Calculated properties

corundum (aluminum(III) oxide), defect pair of a carbon substitutional on oxygen and a hafnium substitutional on aluminum (CO–HfAl), charge 0, spin 1/2, about C1 symmetry, nucleus: O with 4 Al at 1.87 to 1.94 Å, 2.83 Å from the atom with the most spin by HSE (remark: the sign means little, as η is near 1) => electric quadrupole interaction constant eQV_zz/h of O-17 2.16 MHz, EFG asymmetry (V_xx − V_yy)/V_zz 0.97
monoclinic zirconium(IV) oxide, defect pair of a nitrogen substitutional on oxygen and a tantalum substitutional on zirconium (NO–TaZr), charge +1, spin 1/2, on the O site with 3 Zr at a mean 2.09 Å, about C1 symmetry, nucleus: O with 3 Zr at 2.03 to 2.18 Å, 2.81 Å from the atom with the most spin by r2SCAN on HSE06 geometries (remark: this charge is never the stable one) => electric quadrupole interaction constant eQV_zz/h of O-17 -0.79 MHz, ∫(ρ↑ − ρ↓) dV over the atom's Voronoi cell 0.032 electrons
monoclinic HfO2 (P21/c), In on Hf's site next to Ti on Hf's site, charge 0, spin 1/2, about C1 symmetry, nucleus: O with 1 Ti at 1.89 Å and 2 Hf at 2.15 to 2.19 Å, 2.59 Å from the atom with the most spin by r2SCAN on HSE06 geometries (remark: a lower, rearranged state exists) => electric quadrupole interaction constant eQV_zz/h of O-17 -1.96 MHz, ∫(ρ↑ − ρ↓) dV over the atom's Voronoi cell 0.097 electrons